Calculated properties

At the HSE06 level, triclinic BiYTl2S4 in P-1 (remark: doubtful: it includes the strain energy of another functional's geometry) shows an energy difference ΔE with respect to the P2/m arrangement having 46% dissimilar-atom pairs of 197.5 meV atom⁻¹.